Calculated properties

* LiFeP in P4/nmm: r²SCAN bulk modulus 52 GPa
* YbMgIn in P-62m: r²SCAN bulk modulus 43 GPa
* Gd$_2$ReB$_6$ in Pmma: PBE bulk modulus 196 GPa
* Ce$_2$Os$_3$Pt in P6$_3$/mmc, without spin polarization: PBE bulk modulus 188 GPa
* CaBe$_2$N$_2$ in I4/mmm: r²SCAN bulk modulus 154 GPa
* Ra$_2$CdAs$_2$ in Pnma: r²SCAN+rVV10 bulk modulus 32 GPa
* Zr$_3$Mo$_2$Si$_3$ in P6$_3$/mcm, without spin polarization: PBE bulk modulus 166 GPa
* Pd6SnSb in Fm-3m: r²SCAN bulk modulus 162 GPa
* Ta$_2$CN in P6$_3$/mmc: r²SCAN bulk modulus 329 GPa
* monoclinic TiO in C2/m: r²SCAN+U bulk modulus 179 GPa
* L10 NiPt: r²SCAN bulk modulus 234 GPa
* BaAu2P4 in Fddd: r²SCAN bulk modulus 45 GPa
* Ca$_3$Ir$_2$Zn$_2$Si$_4$ in Immm: r²SCAN bulk modulus 100 GPa
* Li3Nd2LuSe2S4 in P-3m1: r²SCAN bulk modulus 46 GPa
* Th3GaN in Pm-3m: r²SCAN bulk modulus 100 GPa
* TlSbTe$_2$ in P$\bar{3}$m1: r²SCAN+rVV10 bulk modulus 35 GPa
* Ti$_2$Nb$_3$Re$_2$Cu in R$\bar{3}$m: r²SCAN bulk modulus 202 GPa
* beta-MnSe: r²SCAN+rVV10 bulk modulus 54 GPa
* LuAcBe$_2$Si$_2$ in P6$_3$/mmc: r²SCAN bulk modulus 86 GPa
* Ce$_2$PdN$_2$H$_2$ in I4/mmm: r²SCAN bulk modulus 97 GPa
* SrThB$_4$C$_4$ in P4/m, without spin polarization: r²SCAN bulk modulus 171 GPa
* L10 NiZn in P4/mmm: PBE bulk modulus 149 GPa
* Ti$_2$W$_5$Ru in P4/mmm: r²SCAN bulk modulus 262 GPa
* LiYMg$_2$ in Fm$\bar{3}$m: r²SCAN bulk modulus 33 GPa
* LiSO$_3$F in P1: r²SCAN bulk modulus 5 GPa
* RbLiCl2 in Cmcm: r²SCAN bulk modulus 20 GPa
* MoFeP$_2$ in P6$_3$/mmc: r²SCAN bulk modulus 189 GPa
* chalcopyrite-type LiPN$_2$: PBE bulk modulus 134 GPa
* AgSc$_2$AsTe$_2$ in P$\bar{3}$m1: r²SCAN bulk modulus 65 GPa
* Zr$_4$Ni$_3$Be$_5$ in Pm, without spin polarization: r²SCAN bulk modulus 134 GPa
* Na$_2$Se$_2$ in P6$_3$/mmc: r²SCAN+rVV10 bulk modulus 27 GPa
* Li$_2$LuBe$_2$As$_3$ in R$\bar{3}$m: r²SCAN+rVV10 bulk modulus 73 GPa